Simulation summary

crystal & system & method & remark & energy of the quartet relative to the doublet [kJ/mol] \\
\hline
gaseous ZrF & - & PBE0-D3(BJ) & a ground state's spin is unsure & -10.5 \\
gaseous Mn(CO)4 & - & ωB97M-V//PBE0-D3(BJ) & a ground state's spin is unsure & 8.3 \\
gaseous IrBr4 & - & ωB97M(2)//PBE0-D3(BJ) & a ground state's spin is unsure & 16.0 \\
gaseous IrI4 & - & ωB97M-V//PBE0-D3(BJ) & - & 40.8 \\
gaseous Co(dmap)2 & dmap: 1-dimethylamino-2-propoxo & ωB97M(2)//PBE0-D3(BJ) & - & 68.4 \\
gaseous Co(EtCp)2 & - & ωB97M(2)//PBE0-D3(BJ) & a ground state's spin is unsure & 144.6 \\
gaseous TaMe2 & - & r2SCAN-D4//PBE0-D3(BJ) & a ground state's spin is unsure & 8.3 \\
gaseous Ni(CH3N(CH3)CH2CH(CH2)O)(dmap) & dmap: 1-dimethylamino-2-propoxide & ωB97M-V//ωB97X-D3(BJ) & - & 15.7 \\
gaseous Ni(CH3N(CH3)CHCH(CH3)O)(dmap) & dmap: 1-dimethylamino-2-propoxide & PBE0-D3(BJ)//ωB97X-V & spin-contaminated & 41.8 \\